crystal; space group; system; theory; remark; result
trigonal In3ScAl2N6; P31m, no. 157; Hg at the In position (Hg(In)), substituted fraction x = 1/9; AM05; doubtful: the moment doesn't fit the electron count, so bands are partly filled on this k-mesh; "total magnetic moment per cell 0.856 μB; maximum local spin moment 0.144 μB"
IrCoPd2As2; Pmn21; Ni substituting for Pd (13-fold site), 25% Ni; PBE; -; electronic density of states near the Fermi level (within about 0.4 eV) 0.477 states/eV per atom
Zn2GaIn3O8; R-3m; -; PBE; -; heat of formation -1.6 eV atom⁻¹
orthorhombic Ga2AlSb3; Imm2, no. 44; (010) facet, 13.0 Å thick film; PBE+D3; doubtful: it includes the strain energy of another functional's geometry; surface energy per unit area 0.6 J/m2
trigonal Ti3NbAl2C2; P3m1, no. 156; Cl at the C position (Cl(C)) (next to 6 Ti), substituted fraction x = 1/8; PBE; -; substitution energy E_sub 1.6 eV
SnSiO4; Cmmm; (010) surface, 9.7 Å film; PBEsol; -; "mean NN distance 1.846 angstrom; geometric slab thickness excluding atomic radii 8.758 angstrom; minimum interatomic distance 1.721 angstrom"
HfSe2 (hafnium diselenide); -; sheet; PBE; -; VBM depth below vacuum 5.4 eV
trigonal Hf2TiC3; P-3m1, no. 164; (10-10) facet, 8.3 Å thick film; PBEsol; -; electronic density of states near the Fermi level (within about 0.2 eV) 0.552 states/eV per atom